{"formula": "tetragonal Ba3Sn4Bi", "sg": "I4/mcm", "xc": "r²SCAN", "ε2 at 0.5 eV excluding the intraband (Drude) term": 22, "ε2 at 0.75 eV excluding the intraband (Drude) term": 17, "ε2 at 1 eV excluding the intraband (Drude) term": 24, "ε2 at 1.25 eV excluding the intraband (Drude) term": 29, "ε2 at 1.5 eV excluding the intraband (Drude) term": 22, "ε2 at 2 eV excluding the intraband (Drude) term": 15}